1. Y2MgSe4 spinel: r²SCAN+rVV10 with HSE06 band edges p type limit above valence band 0.29 eV, n type limit below conduction band -0.63 eV
2. MgZn7O8 (magnesium zinc oxide) [Cm]: r²SCAN with HSE06 band edges p type limit above valence band 0.16 eV, n type limit below conduction band -1.70 eV
3. CaBi6V4O20 [P-1]: r²SCAN with HSE06 band edges p type limit above valence band 1.82 eV, n type limit below conduction band 0.83 eV
4. Ga1 N1 O1 Zn1 [Pca21]: r²SCAN with HSE06 band edges p type limit above valence band 1.91 eV, n type limit below conduction band -0.43 eV
5. palladium selenite [C2/m]: r²SCAN+rVV10 with HSE06 band edges p type limit above valence band -0.21 eV, n type limit below conduction band -0.06 eV
6. calcium metasilicate-walstromite: r²SCAN with HSE06 band edges (remark: only lower bounds) p type limit above valence band 0.89 eV, n type limit below conduction band 1.00 eV
7. Ba3 N8 O6 P6 [P-3]: r²SCAN with HSE06 band edges p type limit above valence band 1.45 eV, n type limit below conduction band 2.31 eV
8. P2TeS6 [R3]: r²SCAN+rVV10 with HSE06 band edges p type limit above valence band 0.22 eV
9. Bi4 S3 Se3 [Pmc21]: r²SCAN+rVV10 with HSE06 band edges p type limit above valence band 0.41 eV, n type limit below conduction band 0.11 eV
10. Al1 Ge1 S3 Tl1 [P21/m]: r²SCAN with HSE06 band edges p type limit above valence band -0.45 eV, n type limit below conduction band 1.20 eV
11. Sc3In3ZrSe8 (scandium indium zirconium selenide) [R-3m]: r²SCAN+rVV10 with HSE06 band edges p type limit above valence band -0.30 eV, n type limit below conduction band 0.42 eV
12. Ba3HfF10 (barium hafnium fluoride) [Cmcm]: r²SCAN with HSE06 band edges (remark: only lower bounds) p type limit above valence band 1.08 eV, n type limit below conduction band 1.41 eV
13. Bi2 O1 S2 [P4/nmm]: r²SCAN+rVV10 with HSE06 band edges p type limit above valence band 0.48 eV, n type limit below conduction band -0.03 eV
14. Mg2C [Fm-3m]: r²SCAN with HSE06 band edges p type limit above valence band 0.19 eV, n type limit below conduction band -0.13 eV
15. silver indium tungstate [P2/c]: r²SCAN with HSE06 band edges p type limit above valence band 1.26 eV, n type limit below conduction band 1.18 eV
16. MgCuP (magnesium copper phosphide) [Pnma]: r²SCAN with HSE06 band edges p type limit above valence band -0.99 eV, n type limit below conduction band 0.04 eV